Y₈C₃NSe₄ (No. 166), Cl substitutional on Se (Cl(Se)) (site 1 of 2), 1/8 substitution / r²SCAN+D3(BJ)-ATM (remark: doubtful: it includes the strain energy of another functional's geometry) / substitution energy E_sub 0.1 eV